Compound	Symmetry	Case	Theory	net spin moment [μB/atom]
Ni₂Co₃Ru₅	Amm2, #38	ordered, space group Amm2, 40% unlike pairs	r2SCAN	0.75
ZrTa₂Fe₃	P4/mmm, #123	ferromagnetic (110) planes stacked antiferromagnetically	r2SCAN	0.00
CrNi₆As	P4/mmm, #123	-	PBEsol	0.30
GdAu₂Si₂	P4/nmm, #129	-	r2SCAN	1.41